Simulation summary

(11-20) intermetallic NiCu surface (space group No. 187), 7.4 Å film by SevenNet-l3i5 (machine-learned potential) => surface energy σ 1.92 J/m²
(110) intermetallic Zr<sub>2</sub>OsCu surface (space group No. 123), 4.6 Å film by PBE => density of electronic states g(E) within roughly 0.2 eV on either side of the Fermi level 0.923 states/eV per atom
Sn<sub>2</sub>S<sub>3</sub>Te (space group No. 156), neutral V<sub>S</sub> center (site 2 of 3), 24-atom cell by PBE+D3 => density of electronic states g(E) within roughly 0.4 eV on either side of the Fermi level 0.276 states/eV per atom
defect chalcopyrite cadmium gallium selenide by PBE => ΔH<sub>f</sub> -0.62 eV per atom
D019 Ti3In (space group P63/mmc), (0001) surface, 4.7 Å film by revPBE (remark: doubtful: it includes the strain energy of another functional's geometry) => surface energy σ 1.59 J/m²
zircon-type hafnium silicate, neutral V<sub>Si</sub> center, 36-atom cell, from the pure elements by MACE-MPA-0 (machine-learned potential) => defect formation enthalpy ΔH<sub>f</sub> 14.72 eV
W<sub>2</sub>STe<sub>3</sub> (space group No. 156), I<sub>S</sub> center, 1 in 4 by LDA (remark: doubtful: it includes the strain energy of another functional's geometry) => substitution energy 1.54 eV
(11-20) BaCeO<sub>2</sub>F<sub>2</sub> surface (space group No. 160), 4.1 Å film by PBE => CBM depth below vacuum 3.02 eV